AuAlWO6 [P222] | r2SCAN | calculated band-gap energy 0.69 eV
PbSn6GeS8 [R3], light: lamp, lifetime: 1, gap: HSE06, bands: semilocal | AMSET (on r²SCAN's bands) | μn in the cell 32.9 cm²/Vs | hole mobility (μh) of the cell's absorber 27.7 cm²/Vs
Ba2Sc2Te5 [Pnma] | PET-MAD, harmonic, on a structure that the potential relaxed and DFT didn't | minimum optical mode frequency at Γ from a machine-learning force field (MLFF, imaginary modes negative) 27 cm⁻¹ | highest zone-centre mode wavenumber from an ML force field neglecting LO/TO splitting 255 cm⁻¹ | minimum phonon frequency over cell-doubling q-points with a machine-learned interatomic potential (negative values denote imaginary frequencies) 16 cm⁻¹ | frequency of the most unstable phonon mode with a machine-learned interatomic potential (negative, or 0 if all modes are stable) 0 cm⁻¹ | highest phonon frequency from a machine-learned interatomic potential 255 cm⁻¹ | ⟨ωph⟩ (ML potential) 106 cm⁻¹
Ti3CrC [P4/nmm] | r2SCAN (remark: the magnetic order is undecided) | net magnetization 0.00 Bohr magnetons per atom
CrP2N5 [P4/nmm] | r²SCAN+rVV10 | net magnetization 0.00 Bohr magnetons per atom
Fe3Ga2Ge [P6/mmm] | r2SCAN | shear modulus of elasticity 74 GPa | Young's modulus of elasticity 184 GPa
In2Hf2(Se2)(P2Se6)Se4 [P-1] | r²SCAN+rVV10 | mean atomic volume 25.2 Å³/atom
half-Heusler LiMnAs | r2SCAN | crystallographic density Dx 4.20 g/cm3 | E_compound − E_competing phases 50 meV/atom | atomisation energy per atom 3.22 eV/atom [expt.: LiMnAs (LiMnP type, P4/nmm): density = 4.02 g/cm³ (measured density)]
BaLaNbO5 [P212121] | r2SCAN | net magnetization 0.00 Bohr magnetons per atom
LiCo11O12 [C2/m] | r²SCAN+U | formation energy -1.27 eV/atom
La6Cr6O17 [C2] | r²SCAN+U | maximum local moment m_max 2.64 μB | magnetisation μ0M 0.00 T
Ag3(SeO4)F [P-43m] | r2SCAN | net magnetization 0.00 Bohr magnetons per atom